Formula, Space group, Method, Result
CGe7, Pmm2, HSE06, V/N 20 A^3/atom
tetragonal ordered Cs0.5K0.5LiTe, "P4mm, No. 99", PBEsol, long-wavelength index of refraction (isotropic average) 2.167; Δn (ne − no) -0.094